Computed values

Q: What does DFT-r2SCAN give for Mn<sub>3</sub>Ru in Cmcm?
A: The states at the Fermi level per eV per atom of its element (Mn 3d) is 0.40 and the states at the Fermi level per eV per atom of its element (Ru 4d) is 0.62.

Task: estimate the DFT-r2SCAN result for Ca<sub>3</sub>Zn<sub>4</sub>Sn<sub>2</sub> in C2/m.
Answer: plasma frequency 3.45 eV, rms Fermi velocity 5.85 ×10⁵ m/s, resistivity times mean free path 26.4 ×10⁻¹⁶ Ω m², lowest plasma frequency 2.66 eV, highest plasma frequency 4.02 eV and resistivity times mean free path along best axis 19.9 ×10⁻¹⁶ Ω m²

Q: What does DFT-r2SCAN give for HfSb in P6<sub>3</sub>/mmc?
A: The states at Fermi level with spin-orbit coupling is 0.50 per eV per atom.

Q: What does r2SCAN+rVV10 give for BaSrMgSe<sub>3</sub> in Pnma?
A: The mean Bader basin volume (Ba) is 27.7 Å³, the mean Bader basin volume (Sr) is 20.1 Å³, the mean Bader basin volume (Mg) is 6.4 Å³ and the mean Bader basin volume (Se) is 40.1 Å³.

Task: estimate the r2SCAN+rVV10 result for Ni<sub>2</sub>SbTe<sub>2</sub> in P6<sub>3</sub>/mmc.
Answer: mean Bader charge (Ni) -0.09 e, mean Bader charge (Sb) 0.36 e and mean Bader charge (Te) -0.09 e

Task: estimate the DFT-r2SCAN result for Sr<sub>2</sub>Pd<sub>4</sub>PtSn<sub>3</sub> in P-4m2.
Answer: interband ε2 (0.5 eV) 72, interband ε2 (0.75 eV) 38, interband ε2 (1 eV) 25, interband ε2 (1.25 eV) 16, interband ε2 (1.5 eV) 14 and interband ε2 (2 eV) 11

Q: What does r2SCAN+rVV10 give for HgPuBr<sub>6</sub> in C2/m?
A: The net moment is 0.50 μB per atom.

Q: What does DFT-r2SCAN give for LaCu<sub>3</sub>Al<sub>2</sub> in Cmmm?
A: The unscreened plasma energy of free electrons is 5.00 eV, the least unscreened plasma energy over polarisations is 4.63 eV, the lowest plasmon is 13.94 eV, the plasmonic quality −ε1/ε2 at 633 nm is 0.13, the sunlight absorbed by an opaque piece is 39 % and the daylight through a 10 nm film is 24 %.

Q: What does DFT-r2SCAN give for Hf<sub>3</sub>C<sub>2</sub>As in P6<sub>3</sub>/mmc?
A: The nearest neighbours (Hf–C) is 2.28 Å and the nearest neighbours (Hf–As) is 2.72 Å.

Q: What does DFT-r2SCAN give for TiMoAs<sub>2</sub> in P-3m1?
A: The width of hyperbolic range is 0.00 eV and the mean interband ε2 from 800 to 2500 nm is 39.

Task: estimate the DFT-r2SCAN result for Y<sub>2</sub>AuO<sub>2</sub> in I4/mmm.
Answer: volume 17.8 Å³ per atom

Q: What does DFT-r2SCAN give for CsBaAu<sub>3</sub>H<sub>6</sub> in R3?
A: The computed least direct gap is 3.03 eV and the computed band gap with spin-orbit coupling is 2.74 eV.

Q: What does DFT-r2SCAN give for Mn<sub>2</sub>NiPd<sub>6</sub> in Fmmm?
A: The shear modulus is 57.4 GPa, the Young's modulus is 154 GPa, the Poisson ratio is 0.34, the density is 10.4 g/cm³, the hydrostatic bulk modulus is 159 GPa and the universal anisotropy index is 1.7.

Task: estimate the DFT-r2SCAN result for Ni<sub>3</sub>Al<sub>5</sub> in C2/c.
Answer: reflectance (450 nm) 55 %, reflectance (550 nm) 60 %, reflectance (633 nm) 61 % and reflectance (650 nm) 61 %

Task: estimate the r2SCAN+rVV10 result for Eu<sub>6</sub>In<sub>2</sub>NH in Fm-3m.
Answer: energy of formation -0.73 eV per atom

Q: What does DFT-HSE06 give for CsZn2InCl8 in R-3?
A: The computed least direct gap is 3.99 eV and the computed band gap with spin-orbit coupling is 3.91 eV.